Calculations on an α-In2Se3-type monolayer of Al2Se3 in its polar form (the polar form is taken with its fourfold metal below and sixfold above, in an applied vertical field D/ε0, positive upward, atoms held fixed, steps are vacuum above minus below, without the applied field's own drop) with DFT (PBEsol) (remark: not checked against measurements) yield an electrostatic potential step at -2 V/nm of -3384.1 mV, an electrostatic potential step at -1 V/nm of -2585.6 mV, an electrostatic potential step at -0.4 V/nm of -2106.4 mV, an electrostatic potential step at 0 V/nm of -1786.6 mV, an electrostatic potential step at 0.4 V/nm of -1466.9 mV and an electrostatic potential step at 1 V/nm of -987.1 mV.

Calculations on gaseous GaMe(NH2)2 (name: diamido(methyl)gallium) with binary-encounter-Bethe (BEB) theory on G0W0 levels//ωB97X-D3(BJ) (remark: this method missed its lab check) yield a peak total electron-impact ionization cross section of 12.0 Å².